DFT results

1. amorphous InGaZnO4 (cooled at 3 K/ps), O atom (bonded to 2 Ga and 1 Zn at 1.81 to 1.93 Å), defect-free, quenched sample 3: LAK on r²SCAN geometries (remark: such values missed their lab check; a learned potential made the glass) quadrupole coupling C_Q of ¹⁷O 4.81 MHz
2. a-InGaZnO (In:Ga:Zn = 2:1:2), O atom (bonded to 1 In and 2 Ga at 1.86 to 2.15 Å), quenched structure 1, no defects: LAK on r²SCAN geometries (remark: such values missed their lab check; a learned potential made the glass) quadrupole coupling C_Q of ¹⁷O 3.72 MHz
3. a-InGaZnO (In:Ga:Zn = 4:1:1), O atom (bonded to 3 In; 2.99 Å from the defect) at an O vacancy holding one H (charge -1; as H on metal; the missing O was bonded to 2 In and 1 Ga; nearest metals In at 1.7 Å, In at 1.8 Å, In at 2.1 Å, In at 3.0 Å and In at 3.6 Å): HSE06 on r²SCAN geometries (remark: such values missed their lab check; a learned potential made the glass; it may ionize in a larger cell; metals trap two of the electrons, and in HSE06 such forms are almost never as stable as charge +1) quadrupole coupling C_Q of ¹⁷O 5.91 MHz
4. a-InGaZnO (In:Ga:Zn = 1:1:2), O atom (bonded to 4 Zn at 1.86 to 2.18 Å), quenched structure 6, no defects: r²SCAN with semicore states (remark: such values missed their lab check; a learned potential made the glass) quadrupole coupling C_Q of ¹⁷O -1.89 MHz
5. amorphous Ga2O3, O atom (bonded to 3 Ga; 3.80 Å from the defect) at interstitial H (charge +1; as a hydroxyl; nearest metals Ga at 2.4 Å, Ga at 2.5 Å, Ga at 2.7 Å, Ga at 3.1 Å and Ga at 3.3 Å): r2SCAN (remark: such values missed their lab check; a learned potential made the glass; includes a lasting rearrangement of the glass) quadrupole coupling C_Q of ¹⁷O 5.78 MHz, field-gradient asymmetry η 0.44
6. a-InGaZnO (In:Ga:Zn = 1:3:2), O atom (bonded to 2 In, 1 Ga and 1 Zn; 3.79 Å from the defect) at an O vacancy holding one H (charge +1; as H on metal; the missing O was bonded to 1 In, 1 Ga and 1 Zn; nearest metals Zn at 1.7 Å, Ga at 2.0 Å, In at 2.6 Å, Ga at 3.1 Å and Ga at 3.2 Å): LAK on r²SCAN geometries (remark: such values missed their lab check; a learned potential made the glass; the sign means little, as η is near 1) quadrupole coupling C_Q of ¹⁷O 2.82 MHz
7. a-InGaZnO (In:Ga:Zn = 10:1:1), O atom (bonded to 3 In; 3.19 Å from the defect) at interstitial H (charge -1; as a hydroxyl; nearest metals Zn at 2.5 Å, In at 2.6 Å, In at 2.7 Å, In at 3.4 Å and In at 3.6 Å): HSE06 on r²SCAN geometries (remark: such values missed their lab check; a learned potential made the glass; it may ionize in a larger cell; metals trap two of the electrons, and in HSE06 such forms are almost never as stable as charge +1; includes a lasting rearrangement of the glass) quadrupole coupling C_Q of ¹⁷O 5.00 MHz
8. amorphous GaZnO_x (Ga/Zn = 1/1), O atom (bonded to 2 Ga and 2 Zn at 1.84 to 2.46 Å), quenched structure 1, no defects: LAK on r²SCAN geometries (remark: such values missed their lab check; a learned potential made the glass; the sign means little, as η is near 1) quadrupole coupling C_Q of ¹⁷O 1.99 MHz
9. a-InGaZnO (In:Ga:Zn = 3:1:2), O atom (bonded to 3 In; 3.34 Å from the defect) at an O vacancy holding two H (charge +2; as one H on metal and a hydroxyl; the missing O was bonded to 2 In, 1 Ga and 1 Zn; nearest metals In at 2.0 Å, In at 2.2 Å, Ga at 2.2 Å, Zn at 2.9 Å and Ga at 3.4 Å): r2SCAN (remark: such values missed their lab check; a learned potential made the glass) quadrupole coupling C_Q of ¹⁷O 5.53 MHz, field-gradient asymmetry η 0.37
10. amorphous GaZnO_x (Ga/Zn = 1/2), O atom (bonded to 4 Zn; 3.96 Å from the defect) at interstitial H (charge -1; as a hydroxyl; nearest metals Zn at 2.5 Å, Zn at 2.7 Å, Zn at 2.8 Å, Ga at 2.9 Å and Ga at 3.0 Å): LAK on r²SCAN geometries (remark: such values missed their lab check; a learned potential made the glass; it may ionize in a larger cell; metals trap two of the electrons, and in HSE06 such forms are almost never as stable as charge +1) quadrupole coupling C_Q of ¹⁷O 2.80 MHz
11. a-InGaZnO (In:Ga:Zn = 3:1:1), O atom (bonded to 1 In, 2 Ga and 1 Zn; 3.40 Å from the defect) at an O vacancy holding one H (charge +1; as H on metal; the missing O was bonded to 2 In and 1 Zn; nearest metals In at 1.8 Å, Zn at 1.9 Å, In at 2.1 Å, In at 3.3 Å and Zn at 3.4 Å): r2SCAN (remark: such values missed their lab check; a learned potential made the glass; includes a lasting rearrangement of the glass) quadrupole coupling C_Q of ¹⁷O -2.22 MHz, field-gradient asymmetry η 0.44